Calculations on an isolated sheet of WMo2S5Te [Cm] (1L nanosheet) with vdW-DF-cx (remark: doubtful) yield an electron affinity of 3.70 eV.
Calculations on the (110) surface plane of Li3SbO4 [P2/c] (7.6 Å thick film) with EV93 yield an electron affinity of 2.27 eV.